Compound, Space group, System, expt., Functional, Remark, Result
Cu2ZnPbS4, #82, "neutral Cu vacancy (VCu) (site 1 of 2), 32-atom cell", -, DFT-LDA, -, DOS within ~0.4 eV of EF 0.321 states/eV per atom
WMoSe3Te, #156, "neutral Se vacancy (VSe) (site 3 of 6), 36-atom cell, from the pure elements", -, PET-OMat-S+D3(BJ) (machine-learned potential), -, defect formation enthalpy ΔHf 3.41 eV
CuSn5O6, #99, -, -, rev-vdW-DF2, -, unit-cell edge length a 3.843 Å; cell length c 13.89 Å
Ti3CN2, #2, "F at the N position (FN) (site 3 of 3), 1 in 12", -, DFT-LDA, -, DOS within ~0.4 eV of EF 0.357 states/eV per atom
monoclinic HfO2, -, "neutral native O interstitial (O_i), 24-atom cell, Hf-rich", -, PET-MAD-S 1.6 (machine-learned potential), -, defect formation enthalpy ΔHf 7.48 eV
Zn2SeTe, Pm, "neutral Zn vacancy (site 1 of 6), 24-atom cell", -, GGA-PBEsol, "doubtful: the moment doesn't fit the electron count, so bands are partly filled on this k-mesh", total magnetic moment per cell 0.695 μ_B; maximum local spin moment 0.082 μ_B
thortveitite-type Y2Si2O7, -, -, -, GGA-PBE, -, computed largest gap near EF 5.012 eV; computed HOMO-LUMO energy gap ΔEHL 5.012 eV
BN, #36, "Si at the N position (SiN), under +1.6% of biaxial strain in the (11-20) plane, 1 in 16", -, GGA-PBEsol, -, unit-cell edge length a 2.580 Å; length of lattice vector b 4.474 Å; cell length c 4.273 Å; avg. dopant–NN distance (4 neighbors) 1.841 Å; lattice volume change on a per-atom basis 1.810 %
tetragonal YC2(1 0 0) surface, #139, 5.4 Å film, "bulk YC2 (CaC2 type (C11a), body-centred tetragonal, I4/mmm): band gap = 0 eV (a metal, no gap)", GGA-PBEsol, -, computed energy band gap 0.00 eV
Hf2Zr2CN3, #160, -, -, GGA-PBEsol, -, DOS within ~0.4 eV of EF 0.284 states/eV per atom
ZnSnO3, P2/c, "Al substituting for Sn, 12.5% Al", -, RPBE, "doubtful: the moment doesn't fit the electron count, so bands are partly filled on this k-mesh", total magnetic moment per cell 0.869 μ_B; maximum local spin moment 0.193 μ_B
Ag3Cu3N2, #115, "Mg at the Ag position (MgAg) (site 2 of 2), 1 in 12", -, DFT-LDA, doubtful, total magnetic moment per cell 0.000 μ_B; maximum local spin moment 0.000 μ_B